Q: What does r2SCAN+rVV10 with HSE06 band edges give for InAs (110) (F$\bar{4}$3m) deposited on Lu$_2$O$_3$ (110) (Ia$\bar{3}$)?
A: The VBM of InAs relative to Lu$_2$O$_3$ is 2.57 eV and the CBM of InAs relative to Lu$_2$O$_3$ is -2.86 eV.

Task: estimate the r2SCAN+rVV10 with HSE06 band edges result for ZnGa$_2$Se$_4$ (100) (I$\bar{4}$) deposited on AlInP$_2$ (001) (P$\bar{4}$m2) [zincblende (100)].
Answer: VBM of ZnGa$_2$Se$_4$ relative to AlInP$_2$ -0.23 eV and CBM of ZnGa$_2$Se$_4$ relative to AlInP$_2$ 0.01 eV

Q: What does r2SCAN+rVV10 with HSE06 band edges give for Ga$_2$Se$_3$ (010) (Cc) deposited on PbSe (110) (Fm$\bar{3}$m)?
A: The VBM of Ga$_2$Se$_3$ relative to PbSe is -0.21 eV.

Task: estimate the r2SCAN+rVV10 with HSE06 band edges result for HfO$_2$ (001) (P4$_2$/nmc) deposited on Cu$_2$CdGeSe$_4$ (001) (I$\bar{4}$2m).
Answer: VBM of HfO$_2$ relative to Cu$_2$CdGeSe$_4$ -4.10 eV and CBM of HfO$_2$ relative to Cu$_2$CdGeSe$_4$ 1.38 eV